Computed values

Crystal	Space group	Case	Method	Remark	Formation energy [eV per atom]
tetragonal Hf<sub>4</sub>GaSn	P4/mcc, tetragonal	1 + 1 superlattice	MS-B86bl	doubtful: it includes the strain energy of another functional's geometry	-0.39